First-principles data

When AgCuMgSiTe4 (I-4) is calculated with r2SCAN+rVV10, the formation enthalpy is -0.30 eV/atom.
We ran a fit to the RPA's screening (on r2SCAN's bands) on Li2LaInSe4 (lithium lanthanum indium selenide) (No. 121) and found that its reciprocal screening length is 1.20 Å⁻¹.
When Y2Pd intermetallic (No. 139) (spin-paired calculation) is calculated with DFT-r2SCAN, the theoretical band gap is 0.00 eV.
We ran DFT-r2SCAN on V4Mo3Tc (R-3m) and found that its magnetic moment is 0.00 μ_B/atom.